{"compound": "B1 indium nitride", "system": "S dopant on a N site (S(N)), sublattice concentration 1/16", "method": "LDA", "electronic DOS in a window of about ±0.4 eV centered on the Fermi energy [states/eV per atom]": 0.053}
{"compound": "trigonal MgCd", "space_group": "No. 156", "method": "LDA", "electronic DOS in a window of about ±0.4 eV centered on the Fermi energy [states/eV per atom]": 0.376}